Computed values

[HSE12s] BaMg6Ga4 (P-6m2, hexagonal): density of states within about 0.4 eV of the Fermi level = 0.279 states/eV per atom
[HISS] HfNb3O8 (R-3m, rhombohedral): density of states within about 0.4 eV of the Fermi level = 0.391 states/eV per atom
[HSE06] Sc2ZnAl3 (P6_3/mmc, hexagonal), Cu at the Zn position, 1 in 6: substitution energy = -0.14 eV
[HISS+SOC] RbAg3Te2 (C2/m, monoclinic), (1 1 0) surface plane, 4.3 Å film: electron affinity = 2.11 eV
[r²SCAN] Ir5Rh4 (I4/mmm, tetragonal), (1 0 0) surface plane, 8.1 Å film: work function = 4.61 eV
[PBEsol] YScSe2 (P-3m1): bulk modulus = 87 GPa
[r²SCAN] BaZnAl2 (R-3m), (11-20) surface, 8.6 Å film: mean distance to the nearest neighbour = 2.823 Å, distance between the film's outermost nuclei = 7.029 Å, shortest distance between two atoms = 2.544 Å
[r2SCAN+SOC] CaLaPTe (R3m), (11-20) surface, 6.5 Å film (remark: doubtful: it includes the strain energy of another functional's geometry): surface energy = 1.00 J/m²